Ge(111), with one F on each top Ge atom, etch step Br2(g) → Br (on a further Ge) + Br (on a further Ge), with the surface's Ge-Ge and Ge-Ge parted, and Ge-F formed, and Ge-F parted (the first reaction of Br2 near the Ge-Ge back bond of (*Ge)GeF3; once the site has reacted with 2 F2), 1.25 nm² cell by r²SCAN+rVV10 (remark: not checked against measurements; an adsorbed atom starts beneath the surface) -> adsorption energy before reaction (negative if bound) -0.36 eV, reaction energy (from the separated reactants to the product) -0.70 eV
(0001) surface of α-Al2O3, hydroxylated with 15.3 bridging OH per nm², reaction O-AlMeCl* + O → O-AlCl(CH2)* + OH (hydrogen abstraction by a radical; following O-H* + AlMe2Cl → O-AlMeCl* + CH4; the grafted Al is bonded to one O and two OH of the surface), 1.37 nm² supercell by RPBE//r²SCAN+rVV10 (remark: not checked against measurements; no other adsorption site was searched) -> adsorption energy before reaction (negative if bound) -0.34 eV
amorphous SiO2 with 4.1 F per nm², etch step (*O)3SiF + ClF3(g) → (*O)2SiF2 + *OClF2 (ClF3 breaking the Si-O back bond), at the Si that starts bonded to F at 1.56, O at 1.61, O at 1.62 and O at 1.64 Å, whose 1.64 Å bond breaks, 1.45 nm² cell by rev-vdW-DF2//r²SCAN+rVV10 (remark: not checked against measurements; one patch of a glass that a learned potential made; one site of one small amorphous model; the surface is metastable, as it has a lower form) -> adsorption energy before reaction (negative if bound) -0.43 eV, reaction energy (from the separated reactants to the product) -1.22 eV, reaction energy (from the separated reactants to the product, at the best site found) -1.85 eV
W(110), with half a layer of O in threefold hollows (2×1), reaction SiH3(NiPr2) → SiH3* + NiPr2* (dissociative adsorption), 1.13 nm² cell by rev-vdW-DF2//r²SCAN+rVV10 (remark: not checked against measurements) -> adsorption energy before reaction (negative if bound) -0.98 eV, reaction energy (from the separated reactants to the product) -0.10 eV, reaction energy (from the separated reactants to the product, at the best site found) -1.28 eV